First-principles data

formula  system  theory  remark  energy of the final state with respect to the neutral dangling bond plus free NH3 [eV]
a Si dangling bond (backed by three C) near the interface of Al2O3 on 4H-SiC(0001)  0.8 Å into the 4H-SiC from interface 1, the Si face, (0001), of 4H-SiC against Al2O3, total charge 0, reaction: Si• + NH3 → Si-NH2 + H  HSE06  one path at one site in one model; an end point may not be fully relaxed; not checked against measurements  -0.04